Formula, Space group, System, Theory, Result
hexagonal Fe₆Ge₂B(101̄0) slab, P6̄2m, "top layer Fe, then Ge", r2SCAN, displacement of surface iron atoms away from the middle of the slab -0.15 Å
ZnC4N2S4O8F12, P21/c, "(10-1) surface, ending in F (out of OF) over F (out of NF), C, F, O, SF, O, N (out of NF), CF, O (out of OF), F, O, S, Zn, S, O, F, OF, CF, NF, C, O, F, SF, O, O, SF, F, O, C, NF, CF, OF and F", r²SCAN+rVV10, displacement of surface fluorine atoms away from the middle of the slab -0.06 Å
orthorhombic Ca₂MoO₄(0 0 1) slab, Pbca, "top layer O, then Ca", r²SCAN+U, displacement of surface oxygen atoms away from the middle of the slab -0.03 Å
tetragonal Ba₈Sb₄H₂O(1 0 1) slab, I4/mmm, "top layer half a layer of BaO, then Ba", r²SCAN+rVV10, displacement of surface barium atoms away from the middle of the slab 0.07 Å; displacement of surface oxygen atoms away from the middle of the slab -0.08 Å
body-centered cubic thallium metal(1 0 0) slab, -, "top layer half a layer of Tl, then Tl", r2SCAN, displacement of surface thallium atoms away from the middle of the slab -0.42 Å
MgIn, P4/mmm, "(100) surface, ending in half a plane of Mg over In", r2SCAN, displacement of surface magnesium atoms away from the middle of the slab -0.22 Å
tetragonal TlCu₆S₄(1 0 3) slab, I4/mmm, "top layer S, then Cu", r2SCAN, displacement of surface sulfur atoms away from the middle of the slab 0.07 Å
tetragonal La₂RhAl₄Ge₂(0 0 1) slab, I4/mmm, "top layer La, then Ge", r2SCAN, displacement of surface lanthanum atoms away from the middle of the slab -0.14 Å
tetragonal Cu₂MgGeTe₄(1 0 1) slab, I4̄2m, "top layer half a layer of Mg, then Te", r²SCAN+rVV10, displacement of surface magnesium atoms away from the middle of the slab -2.33 Å
tetragonal BaMn₄O₈(1 1 0) slab, I4/m, "top layer half a layer of O, then half a layer of Ba, half a layer of O and Mn", r2SCAN, displacement of surface oxygen atoms away from the middle of the slab -0.25 Å
orthorhombic LaCrS₃(1 0 0) slab, Pnma, "top layer S, then La", r2SCAN, displacement of surface sulfur atoms away from the middle of the slab 0.09 Å
orthorhombic LaCuZn₂(0 0 1) slab, Cmcm, "top layer Zn, then LaCu", r2SCAN, displacement of surface zinc atoms away from the middle of the slab -0.27 Å
triclinic sodium dipotassium citrate(0 1 0) slab, P1̄, "top layer K, then 2 O", r²SCAN+rVV10, displacement of surface potassium atoms away from the middle of the slab -0.10 Å
cubic ScPdPtGa(1 1 0) slab, F4̄3m, "top layer ScPdPtGa, then ScPdPtGa", r2SCAN, displacement of surface platinum atoms away from the middle of the slab -0.17 Å; displacement of surface gallium atoms away from the middle of the slab -0.01 Å; displacement of surface scandium atoms away from the middle of the slab 0.07 Å; displacement of surface palladium atoms away from the middle of the slab -0.11 Å
tetragonal RuPdAl₂(1 0 0) slab, P4/mmm, "top layer half a layer of Al, then RuPd", r2SCAN, displacement of surface aluminum atoms away from the middle of the slab -0.28 Å
tetragonal Pd₈Al₂₁(1 0 0) slab, I4₁/a, "top layer half a layer of Al, then Al and Al", r2SCAN, displacement of surface aluminum atoms away from the middle of the slab -0.42 Å
NaCaMn2(HPO4)2(PO4), C2/c, "(010) surface, ending in Na over half a plane of H4O4 and 2 O", r²SCAN+U, displacement of surface sodium atoms away from the middle of the slab -0.43 Å
tetragonal MnNi₄(1 2 1) slab, I4/m, "top layer MnNi₄, then MnNi₄", r2SCAN, displacement of surface nickel atoms away from the middle of the slab -0.06 Å; displacement of surface manganese atoms away from the middle of the slab 0.14 Å
CaPtO3, Cmcm, "(130) surface, ending in CaO over 2 O", r2SCAN, displacement of surface calcium atoms away from the middle of the slab -0.06 Å; displacement of surface oxygen atoms away from the middle of the slab 0.04 Å
V8Ru, I4/mmm, "(310) surface, ending in 3 V over V2Ru", r2SCAN, displacement of surface vanadium atoms away from the middle of the slab -0.21 Å
YbBCO (Ba₂YbCu₃O₇), -, "(0 1 1) surface, top layer half a layer of O, then O and Cu", r2SCAN, displacement of surface oxygen atoms away from the middle of the slab -0.12 Å
monoclinic ZnSeO₄·H₂O(0 1 0) slab, C2/c, "top layer 2 O, then 2 H", r2SCAN, displacement of surface oxygen atoms away from the middle of the slab -0.09 Å
rhombohedral Ba₃Lu₄O₉(0001) slab, R32, "top layer Lu, then 3 O", r2SCAN, displacement of surface lutetium atoms away from the middle of the slab -0.38 Å
monoclinic AgCd₂GaSe₂S₂(0 1 0) slab, Cm, "top layer AgCd₂GaSe₂S₂, then AgCd₂GaSe₂S₂", r²SCAN+rVV10, displacement of surface silver atoms away from the middle of the slab -0.65 Å; displacement of surface gallium atoms away from the middle of the slab -0.67 Å